Compound, Case, Method, Result
first transition state in the aqueous cleavage of the Si-N bond of Si(OSiH3)2(NH2)-NHSiH3 (a cluster model of silicon oxynitride) by F⁻, "3 further explicit waters, etchant at 1 mol/L, associative path; at this point: Si-F forms", ωB97M-V/SMD//B3LYP-D4, Si-N Wiberg bond order (bond to the leaving group) 0.77; intrinsic atomic orbital charge on the central Si 1.82 e; intrinsic atomic orbital charge on the leaving N -1.19 e; Si-F Wiberg bond order (forming bond) 0.13
the second intermediate in the aqueous cleavage of the Si-N bond of Si(OH)2F-NHSiH3 (a cluster model of silicon nitride) by HF2⁻, "3 further explicit waters, etchant at 1 mol/L, associative path; at this point: adduct", ωB97M-V/SMD//B3LYP-D4, Si-N Wiberg bond order (bond to the leaving group) 0.38; intrinsic atomic orbital charge on the central Si 1.95 e; intrinsic atomic orbital charge on the leaving N -0.95 e
the fifth transition state in the aqueous cleavage of the Si-N bond of Si(NH2)F2-NHSiH3 (a cluster model of silicon nitride) by water, "3 further explicit waters, in pure water, associative path; at this point: 2 H transfers", ωB97M-V/SMD//B3LYP-D4, Si-N Wiberg bond order (bond to the leaving group) 0.55; intrinsic atomic orbital charge on the central Si 1.87 e; intrinsic atomic orbital charge on the leaving N -1.05 e
third transition state in the aqueous cleavage of the Si-N bond of Si(OSiH3)2(NH2)-NHSiH3 (a cluster model of silicon oxynitride) by F⁻, "3 further explicit waters, etchant at 1 mol/L, associative path; at this point: Si-O forms and H transfer", ωB97M-V/SMD//B3LYP-D4, Si-N Wiberg bond order (bond to the leaving group) 0.72; intrinsic atomic orbital charge on the central Si 1.82 e; intrinsic atomic orbital charge on the leaving N -1.17 e; Si-O Wiberg bond order (forming bond) 0.12
fifth transition state in the aqueous cleavage of the Si-N bond of Si(OSiH3)(NH2)2-NHSiH3 (a cluster model of silicon oxynitride) by H3PO4, "3 further explicit waters, etchant at 1 mol/L, associative path; at this point: Si-N breaks", ωB97M-V/SMD//B3LYP-D4, Si-N Wiberg bond order (bond to the leaving group) 0.05; intrinsic atomic orbital charge on the central Si 1.82 e; intrinsic atomic orbital charge on the leaving N -1.03 e
the first intermediate in the aqueous cleavage of the Si-N bond of Si(NHSiH3)(NH2)2-NH2 (a cluster model of silicon nitride) by water (helped by H3PO4), "3 further explicit waters, etchant at 1 mol/L, associative path; at this point: adduct", ωB97M-V/SMD//B3LYP-D4, Si-N Wiberg bond order (bond to the leaving group) 0.75; intrinsic atomic orbital charge on the central Si 1.72 e; intrinsic atomic orbital charge on the leaving N -0.98 e; Si-O Wiberg bond order (new bond) 0.41
the third intermediate in the aqueous cleavage of the Si-N bond of Si(NH2)3-N(SiH3)2 (a cluster model of silicon nitride) by acetic acid, "3 further explicit waters, etchant at 1 mol/L, associative path; at this point: adduct", ωB97M-V/SMD//B3LYP-D4, Si-N Wiberg bond order (bond to the leaving group) 0.61; intrinsic atomic orbital charge on the central Si 1.69 e; intrinsic atomic orbital charge on the leaving N -1.32 e
"transition state 2 of the aqueous Si(NH2)3-NHSiH3 + H3PO4 reaction (Si-N cleavage, silicon nitride cluster model)", "3 further explicit waters, etchant at 1 mol/L, associative path; at this point: 2 H transfers", ωB97M-V/SMD//B3LYP-D4, Si-N Wiberg bond order (bond to the leaving group) 0.75; intrinsic atomic orbital charge on the central Si 1.72 e; intrinsic atomic orbital charge on the leaving N -1.18 e
first reaction intermediate formed when HF breaks the Si-N bond of Si(CH3)(NH2)2-NHSiH3 (a model cluster for SiCN) in water, "3 further explicit waters, etchant at 1 mol/L, associative path; at this point: adduct", ωB97M-V/SMD//B3LYP-D4, Si-N Wiberg bond order (bond to the leaving group) 0.76; intrinsic atomic orbital charge on the central Si 1.65 e; intrinsic atomic orbital charge on the leaving N -1.17 e; Si-O Wiberg bond order (new bond) 0.47
second TS of Si-N bond scission by the H2PO4⁻ ion in aqueous solution (Si(NHSiH3)3-NH2 cluster model of silicon nitride), "3 further explicit waters, etchant at 1 mol/L, associative path; at this point: Si-N breaks", ωB97M-V/SMD//B3LYP-D4, Si-N Wiberg bond order (bond to the leaving group) 0.14; intrinsic atomic orbital charge on the central Si 1.75 e; intrinsic atomic orbital charge on the leaving N -0.83 e
second transition state in the aqueous cleavage of the Si-N bond of Si(OSiH3)3-NHSiH3 (a cluster model of silicon oxynitride) by F⁻, "3 further explicit waters, etchant at 1 mol/L, associative path; at this point: 2 H transfers", ωB97M-V/SMD//B3LYP-D4, Si-N Wiberg bond order (bond to the leaving group) 0.59; intrinsic atomic orbital charge on the central Si 1.82 e; intrinsic atomic orbital charge on the leaving N -1.07 e
fifth transition state in the aqueous cleavage of the Si-N bond of Si(NH2)F2-N(SiH3)2 (a cluster model of silicon nitride) by water, "3 further explicit waters, in pure water, associative path; at this point: Si-N breaks", ωB97M-V/SMD//B3LYP-D4, Si-N Wiberg bond order (bond to the leaving group) 0.20; intrinsic atomic orbital charge on the central Si 1.90 e; intrinsic atomic orbital charge on the leaving N -1.13 e
first transition state in the aqueous cleavage of the Si-N bond of Si(NH2)2F-NHSiH3 (a cluster model of silicon nitride) by H2O2 (keeping its O-O bond), "3 further explicit waters, etchant at 1 mol/L, associative path; at this point: Si-O forms", ωB97M-V/SMD//B3LYP-D4, Si-N Wiberg bond order (bond to the leaving group) 0.79; intrinsic atomic orbital charge on the central Si 1.83 e; intrinsic atomic orbital charge on the leaving N -1.19 e; Si-O Wiberg bond order (forming bond) 0.15
first transition state in the aqueous cleavage of the Si-N bond of Si(OH)3-NH2 (a cluster model of silicon nitride) by OH⁻ with N(CH3)4⁺, "3 further explicit waters, etchant at 1 mol/L, its parts already together, associative path; at this point: Si-O forms", ωB97M-V/SMD//B3LYP-D4, Si-N Wiberg bond order (bond to the leaving group) 0.75; intrinsic atomic orbital charge on the central Si 1.86 e; intrinsic atomic orbital charge on the leaving N -1.02 e; Si-O Wiberg bond order (forming bond) 0.18
sixth transition state in the aqueous cleavage of the Si-N bond of Si(NHSiH3)2(NH2)-NH2 (a cluster model of silicon nitride) by water (helped by H2PO4⁻), "3 further explicit waters, etchant at 1 mol/L, associative path; at this point: Si-N breaks", ωB97M-V/SMD//B3LYP-D4, Si-N Wiberg bond order (bond to the leaving group) 0.12; intrinsic atomic orbital charge on the central Si 1.79 e; intrinsic atomic orbital charge on the leaving N -0.84 e
first transition state in the aqueous cleavage of the Si-N bond of Si(OH)3-NHSiH3 (a cluster model of silicon nitride) by water (helped by NH4⁺), "3 further explicit waters, etchant at 1 mol/L, associative path; at this point: Si-O forms and H transfer", ωB97M-V/SMD//B3LYP-D4, Si-N Wiberg bond order (bond to the leaving group) 0.45; intrinsic atomic orbital charge on the central Si 1.84 e; intrinsic atomic orbital charge on the leaving N -0.94 e; Si-O Wiberg bond order (forming bond) 0.31